- L21 ScPt2In: GGA-PBEsol atomic volume 17 Å³ per atom
- Hf2RuN [No. 71]: GGA-PBEsol atomic volume 15 Å³ per atom